1. bare Cu(100) surface, ordered monolayer of the amine C4H11N (R-NH2 → RNH2*, R = butyl), coverage 3.94 molecules nm⁻², 1 per surface cell: rev-vdW-DF2 (remark: this kind of calculation missed its lab check; such tilts were far too large) chain tilt angle from the surface normal 56 degrees
2. bare Mo(110) surface, ordered monolayer of the carboxylic acid C5H10O2 (R-COOH → RCOO* + ½ H2, R = butyl), coverage 4.77 molecules nm⁻², 1 per surface cell: rev-vdW-DF2 (remark: this kind of calculation missed its lab check; such tilts were far too large; a carboxylate has bent over, and binds through its carbon too) chain tilt angle from the surface normal 45 degrees
3. bare monoclinic HfO2(-111), ordered monolayer of the thiol C12H10S (R-SH → RS* + H*, R = biphenyl-4-yl, H* on a surface anion), 2.29 molecules per nm², 1 per cell: rev-vdW-DF2 (remark: this kind of calculation missed its lab check; such tilts were far too large) chain tilt angle from the surface normal 57 degrees
4. clean monoclinic ZrO2(-111), ordered monolayer of the alcohol C18H38O (R-OH → RO* + H*, R = octadecyl, H* on a surface anion), coverage 2.25 molecules nm⁻², 1 per surface cell: rev-vdW-DF2 (remark: this kind of calculation missed its lab check; such tilts were far too large) chain tilt angle from the surface normal 66 degrees